Calculated properties

Within DFT-r2SCAN, BaIr2Ga5 [Immm] is found to have a density of states within about 0.2 eV of the Fermi level of 0.394 states/eV per atom.
tetragonal CrReO6 [P4/mmm] was studied in LAK, where its density of states within about 0.2 eV of the Fermi level equals 0.305 states/eV per atom.
cubic MgMnCuPt [F-43m] was studied in DFT-HSE06 (remark: not the ground state), where its density of states within about 0.2 eV of the Fermi level equals 0.313 states/eV per atom, its spin polarisation near the Fermi level equals -15.06 % and its largest spin moment on one atom equals 4.430 μB.
Within DFT-HSE06, tetragonal Ag8Ni [I4/mmm] (biaxial ε∥ = +1.5%, (001) plane) is found to have a density of states within about 0.2 eV of the Fermi level of 0.245 states/eV per atom, an energy relative to the unstrained cell of 1.401 meV/atom and a mean in-plane stress, positive in tension of 0.835 GPa.
Within r2SCAN+rVV10, monoclinic LiMnI4 [P2/m] is found to have a density of states within about 0.2 eV of the Fermi level of 0.361 states/eV per atom, a spin polarisation near the Fermi level of 86.18 % and a largest spin moment on one atom of 4.095 μB.
Within TM, cubic Ba2IrO6 [Fm-3m] (ε_biax = +4.5% in the (110) plane, all other strains zero) is found to have a density of states within about 0.2 eV of the Fermi level of 0.715 states/eV per atom.
Within DFT-PBEsol, monoclinic platinum dibismuthide [C2/m] is found to have a density of states within about 0.2 eV of the Fermi level of 0.359 states/eV per atom, a shear modulus (Hill average) of 23.27 GPa, a Young's modulus (Hill average) of 62.73 GPa, a Poisson's ratio (Hill average) of 0.348, a longitudinal speed of sound in a polycrystal of 2.721 km/s and a transverse speed of sound in a polycrystal of 1.313 km/s.
hexagonal manganese [P63/mmc] was studied in MS2, where its density of states within about 0.2 eV of the Fermi level equals 1.183 states/eV per atom.